With r2SCAN, we obtain for TiCo4Au in #216 (remark: doubtful) a lattice constant a of 6.730 Å, a density of 10.47 g/cm³, a mean distance to the nearest neighbour of 2.506 Å and a mean distance from Co to its 6 nearest neighbours of 2.379 Å.

With r2SCAN, we obtain for AgInBr2I2 in P1 a lattice constant a of 6.298 Å, a lattice constant b of 6.284 Å, a lattice constant c of 7.330 Å, a density of 4.451 g/cm³, a mean distance to the nearest neighbour of 2.642 Å and a mean distance from In to its 4 nearest neighbours of 2.642 Å.

Calculations on ordered Ga0.75Al0.25P in #115 (-0.75% biaxial strain in the (001) plane) with r2SCAN yield a lattice constant a of 3.832 Å, a lattice constant c of 10.97 Å, a density of 3.712 g/cm³, a mean distance to the nearest neighbour of 2.355 Å, a shortest distance from P to its first shell of neighbours of 2.354 Å and a longest distance from P to its first shell of neighbours of 2.358 Å.

Measurements on ZnSnAs2 (chalcopyrite, I-42d) find a density of 5.53 g/cm³ (pycnometric). Calculations on ZnSnAs2 in #160 with PBEsol yield a lattice constant a of 4.139 Å, a lattice constant c of 20.18 Å, a density of 5.558 g/cm³ and a mean distance to the nearest neighbour of 2.495 Å.

With r2SCAN, we obtain for InGaAl3P5 in Imm2 (+1% biaxial strain in the (001) plane) a lattice constant a of 3.967 Å, a lattice constant b of 3.967 Å, a lattice constant c of 27.53 Å, a density of 3.222 g/cm³, a mean distance to the nearest neighbour of 2.399 Å and a shortest distance from P to its first shell of neighbours of 2.378 Å.

Calculations on BaAg2Si2 in #139 with r2SCAN yield a lattice constant a of 4.572 Å, a lattice constant c of 10.42 Å, a density of 6.241 g/cm³ and a mean distance to the nearest neighbour of 2.711 Å.

In the lab, PbSiO3 (phase not stated) shows a density of 6.49 g/cm³ (298 K). Calculations on PbSiO3 in #221 with r2SCAN yield a lattice constant a of 3.710 Å, a density of 9.210 g/cm³, a mean distance to the nearest neighbour of 2.009 Å, a shortest distance from Si to its first shell of neighbours of 1.855 Å and a longest distance from Si to its first shell of neighbours of 1.855 Å.

Calculations on PdAu in C2/m with r2SCAN yield a lattice constant a of 9.417 Å, a lattice constant b of 2.859 Å, a lattice constant c of 4.888 Å, a density of 15.56 g/cm³, a mean distance to the nearest neighbour of 2.811 Å and a β of the conventional cell of 100.3 °.